Simulation summary

Q: What does r2SCAN on r2SCAN+rVV10 geometries give for one N2 molecule in a-MgAl₂O₄ (at the minimum-energy site of one simulation cell, centre 2.54 Å from the closest atom of the guest-free glass, closest contact N···Mg = 2.45 Å) (remark: not checked against measurements; a learned potential made the glass)?
A: The energy of solution from the gas phase (negative if energetically favourable) is 0.80 eV.

Task: estimate the optB86b-vdW on r2SCAN geometries result for La_Al in AuAl₂ (purple gold) in Fm3̄m, no. 225 (element-rich limits at μi = μi(pure element) or where a vacancy formation energy reaches zero, other compounds neglected) (remark: not checked against measurements).
Answer: heat of solution of bulk lanthanum at the Au-rich limit 1.04 eV and heat of solution of bulk lanthanum at the Al-rich limit 1.70 eV

Q: What does RPBE on r2SCAN geometries give for Cu_Si in TiSi (titanium monosilicide) in Pnma, no. 62 (remark: not checked against measurements)?
A: The solution energy of Cu relative to bulk Cu and bulk Si is 1.19 eV.

Q: What does RPBE on r2SCAN geometries give for Cdᵢ in ZrB₂ (zirconium boride) in P6/mmm, no. 191 (remark: not checked against measurements; may not be converged with the cell's size; it pushes an atom of B off its site)?
A: The Cd defect formation energy (reference: elemental bulk Cd) is 10.74 eV.

Q: What does RPBE on r2SCAN geometries give for In_Ta in TaN (tantalum mononitride) in P6̄m2, no. 187 (remark: not checked against measurements)?
A: The solution energy of In relative to bulk In and bulk Ta is 5.08 eV.

Task: estimate the DD-PBE0 on r2SCAN geometries result for an added Mo atom in a-As₂Se₃ (defect charge 0, energetically preferred site of each cell, arithmetic mean over cells) (remark: not checked against measurements; a learned potential made the glass; the guest binds to a flaw of the glass in some cells; the glass settled further in some cells).
Answer: solution energy relative to a free molybdenum atom -5.81 eV

Task: estimate the r2SCAN+rVV10 on rescaled r2SCAN geometries result for F trapped at a vacancy of Mo in MoSi₂ (moly disilicide) in I4/mmm, no. 139 (vacancy creation plus F insertion beside 1 Si, HF dissociating to supply F and give off H₂, removed Mo at the pure element's chemical potential) (remark: not checked against measurements; vacancy energies converge slowly with the cell's size in this crystal).
Answer: solution energy without ZPE correction 4.86 eV and ΔE_sol (with r2SCAN ZPE correction) 4.81 eV

Q: What does RPBE on rescaled r2SCAN geometries give for Cl trapped at a vacancy of C in Ta₂C (ditantalum carbide) in P3̄m1, no. 164 (vacancy creation plus Cl insertion beside 6 Ta, HCl dissociating to supply Cl and give off H₂, removed C at the pure element's chemical potential) (remark: not checked against measurements)?
A: The solution energy without ZPE correction is 5.71 eV and the ΔE_sol (with r2SCAN ZPE correction) is 5.73 eV.

Q: What does RPBE on r2SCAN geometries give for Cuᵢ in NbSi₂ (niobium disilicide) in P6₂22, no. 180 (remark: not checked against measurements)?
A: The Cu defect formation energy (reference: elemental bulk Cu) is 2.24 eV.

Q: What does r2SCAN meta-GGA give for Li_Ru in Al₃Ru₂ in I4/mmm, no. 139 (remark: not checked against measurements)?
A: The solution energy of Li relative to bulk Li and bulk Ru is 1.59 eV.

Task: estimate the optB86b-vdW on r2SCAN geometries result for Bi_W in WC (tungsten monocarbide) in P6̄m2, no. 187 (element-rich limits at μi = μi(pure element) or where a vacancy formation energy reaches zero, other compounds neglected) (remark: not checked against measurements).
Answer: heat of solution of bulk bismuth at the W-rich limit 8.20 eV and heat of solution of bulk bismuth at the C-rich limit 7.71 eV

Q: What does r2SCAN+rVV10 give for one CO molecule in a-TiSi₂O₆ (at the minimum-energy site of one simulation cell, centre 2.62 Å from the closest atom of the guest-free glass, closest contact C···Ti = 2.60 Å) (remark: not checked against measurements; a learned potential made the glass; bonds of the glass change; counted from a lower form of the glass)?
A: The energy of solution from the gas phase (negative if energetically favourable) is -0.33 eV and the zero-point correction to the dissolution energy is 0.05 eV.

Q: What does RPBE on r2SCAN geometries give for an added Ti atom in a-Ta₅₀Si₂₀N₃₀ (atom relaxed after insertion at the largest voids, unweighted mean over sites) (remark: not checked against measurements; a learned potential made the glass; an estimate, as the glass settled further at some sites)?
A: The formation energy in the Ti-rich limit (bulk Ti reference) is -0.88 eV.

Q: What does RPBE on rescaled r2SCAN geometries give for P trapped at a vacancy of N in HfN (hafnium mononitride) in Fm3̄m, no. 225 (vacancy creation plus P insertion beside 6 Hf, PH₃ dissociating to supply P and give off H₂, removed N at the pure element's chemical potential) (remark: not checked against measurements)?
A: The solution energy without ZPE correction is 3.11 eV and the ΔE_sol (with r2SCAN ZPE correction) is 2.97 eV.

Task: estimate the r2SCAN meta-GGA result for Iᵢ in Al₃Ni₂ in P3̄m1, no. 164 (lowest-energy site, I kicks out Al and occupies its site, I coordinated by 6 Ni and 6 Al, host Al displaced off-lattice, I referenced to HI with H₂ as by-product) (remark: not checked against measurements; the lowest interstitial has a host atom off its site, which may take a high barrier to reach; in the undisturbed crystal it would dissolve less, bind to vacancies much more strongly and perhaps move faster).
Answer: solution energy without ZPE correction 4.51 eV and solution energy E_sol including zero-point energy 4.53 eV

Q: What does r2SCAN meta-GGA give for an Ge atom inserted into amorphous SiBCN containing 8% H (defect charge 0, energetically preferred site of each cell, arithmetic mean over cells) (remark: not checked against measurements; the glass is a bond-switching model; the guest binds to a flaw of the glass in some cells; the glass settled further in some cells)?
A: The formation energy in the Ge-rich limit (bulk Ge reference) is -0.29 eV and the solution energy relative to a free germanium atom is -4.17 eV.